Computed values

compound	symmetry	case	method	remark	result
unsupported 4-cation-layer (001) slab cleaved from ferroelectric o-Hf0.5Zr0.5O2 (Pca21)	-	polar axis along c, alternating Hf and Zr planes, clean surfaces labeled by the as-cut polarization	PBEsol on r²SCAN+rVV10 geometries	not checked against measurements; the film left that phase as it relaxed, and what it became depends on the search	surface excess energy per unit area relative to the parent crystal, averaged over both sides 1.456 J/m2; excess energy over the monoclinic bulk crystal (space group P21/c) 656.5 meV per cation; vacuum level offset ΔE_vac (positive polar face minus negative polar face) 0.00 eV
amorphous In-Ga-Zn-O (In:Ga:Zn = 10:1:1)	-	O atom (bonded to 3 In and 1 Zn; 3.05 Å from the defect) at an O vacancy holding one H (charge -1; as H on metal; the missing O was bonded to 3 In; nearest metals Ga at 1.6 Å, In at 2.1 Å, In at 2.1 Å, In at 2.2 Å and In at 3.9 Å)	HSE06 on r²SCAN geometries	such values missed their lab check; a learned potential made the glass; it may ionize in a larger cell; metals trap two of the electrons, and in HSE06 such forms are almost never as stable as charge +1	oxygen-17 quadrupolar coupling C_Q 2.34 MHz
Er-doped antipolar orthorhombic Pbca HfO2 with 18.8% Er on the cation sites and 4.69% charge-compensating O vacancies on the O sites	-	unstressed, disorder represented by a single Hf26Er6O61 quasirandom cell	r²SCAN+rVV10	a more distorted form of the stress-free antipolar phase is lower	V/N_cation 33.92 Å3
N2H4 at the θ-TaN(0001) surface, fully NH-terminated on the next N sites	-	molecularly adsorbed at 1.12 per nm²	rev-vdW-DF2	not checked against measurements; an idealized termination	adsorbate binding energy Eb (more negative = stronger binding) -0.31 eV
a-Al2O3 with an OH site density of 7.2 sites/nm²	-	trimethylaluminium adsorbed on a full inhibitor layer of acetic acid (bound by AcOH + OH* → C2H3O2* + H2O; 5.4 per nm²), less one molecule per cell,, surface cell area 1.11 nm²	r²SCAN+rVV10	not checked against measurements; one patch of a glass that a learned potential made; the reference layer relaxed to a lower form; the slab has a lower form	molecular E_ads, negative for exothermic adsorption -1.50 eV
CH2CCC on Ni/Si-terminated NiSi(111)	-	-	rev-vdW-DF2	this method missed its lab check	reaction energy of formation from gaseous CH4 and gaseous H2 4.95 eV
otherwise adsorbate-free Si(001)-(2×1) capped by one monolayer of Ge	-	reaction BH* → B* + H* (decomposition of an adsorbed fragment; the group's H moves to a surface Ge atom that is two bonds from its site) bridging the two atoms of one dimer (Ge and Ge), 2.36 nm² supercell	HSE06-D3(BJ)//r²SCAN+rVV10	not checked against measurements; other bonds change too	reaction energy ΔE 0.07 eV
HfBeSi	P63/mmc, no. 194	r2SCAN-relaxed structure	PBEsol + Boltzmann transport with a constant mean free path	not checked against measurements	orbital MR (B ⊥ I, Bλ = 100 T nm, three-axis average) 8.4 %; orbital MR (B ⊥ I, Bλ = 1000 T nm, three-axis average) 170 %; orbital LMR at B × MFP = 100 T nm (mean of three axes) 5.6 %; orbital LMR at B × MFP = 1000 T nm (mean of three axes) 63 %
α-cristobalite SiO2(101) with 4.9 Q3 silanols (single Si-OH) per nm²	-	reaction O-Hf(C5H5)(NMe2)(OH)* + H2O → O-Hf(C5H5)(OH)2* + HNMe2 (co-reactant's ligand exchange; following O-H* + HfCp(NMe2)3 → O-Hf(C5H5)(NMe2)2* + HNMe2 and then O-Hf(C5H5)(NMe2)2* + H2O → O-Hf(C5H5)(NMe2)(OH)* + HNMe2; the grafted Hf is bonded to one O of the surface), 1.63 nm² supercell	r²SCAN+rVV10	-	ZPE contribution to the surface reaction barrier Ea, referenced to the adsorbed reactant -0.03 eV; ZPE contribution to the saddle-point energy relative to the separated reactants 0.10 eV; zero-point correction to E_ads before reaction 0.13 eV; ZPE correction to the reaction energy, separated reactants → separated products 0.08 eV
amorphous In-Ga-Zn-O (In:Ga:Zn = 1:1:2)	-	O atom (bonded to 1 In and 3 Zn; to 1 In, 1 Ga and 2 Zn without the defect; 2.63 Å from the defect) at an O vacancy holding one H (charge -1; as H on metal; the missing O was bonded to 1 In, 1 Ga and 2 Zn; nearest metals Zn at 2.0 Å, Ga at 2.0 Å, In at 2.1 Å, Zn at 2.3 Å and Zn at 3.4 Å)	r2SCAN	not checked against measurements; a learned potential made the glass; it may ionize in a larger cell; metals trap two of the electrons, and in HSE06 such forms are almost never as stable as charge +1; without the cell's charged background, about 0.2 eV higher per unit of positive charge; with the core hole its sign may differ	O 1s binding energy shift in the initial-state approximation, relative to the O mean in the pristine film -0.04 eV; initial-state contribution to the O 1s binding energy shift, referenced to the same atom with no defect present 0.14 eV
diamond cubic elemental silicon	Fd-3m, no. 227	defect pair of substitutional gold and a hydrogen interstitial defect, net spin moment: 1 μB for charge -1, 0 μB for charge -2	HSE06	such values missed their lab check	ΔE_rel at q = -1, initial geometry q = -2 0.14 eV; Huang–Rhys factor for lattice relaxation after the charge-state change -2 → -1, evaluated in charge state -1 9.3; effective mode energy in charge state -1, one-dimensional -1/-2 configuration coordinate 15 meV; ΔE_rel at q = -2, initial geometry q = -1 0.14 eV; Huang–Rhys factor for lattice relaxation after the charge-state change -1 → -2, evaluated in charge state -2 9.2; effective mode energy in charge state -2, one-dimensional -1/-2 configuration coordinate 16 meV
interstitial H in a stack of amorphous ZrO2 between TiN(001) electrodes with 5.2 more O per nm²	-	2.0 Å from the electrode's outer plane at interface 1, 8.6×10¹³ per cm²	LAK	one site in one model; only its sign was checked against measurements	ΔSBH for electrons (positive = increase in effective work function) -0.11 eV